Computed values

When tetragonal SbSc2Te (space group P4/mmm) is calculated with PET-OMAD-S (machine-learned potential) (remark: without LO-TO splitting), the top optical phonon is 230 cm-1.
We ran MACE-MPA-0 (machine-learned potential) on Ni2AuCu (space group P4mm) (remark: without LO-TO splitting) and found that its top optical phonon is 234 cm-1.
We ran DFT-PBEsol on WMo2Si6 (space group Fmmm) (remark: without LO-TO splitting) and found that its top optical phonon is 441 cm-1.
When tetragonal C2NZr6 (space group P4_2/mnm) is calculated with PET-OMAD-S (machine-learned potential) (remark: without LO-TO splitting), the top optical phonon is 602 cm-1.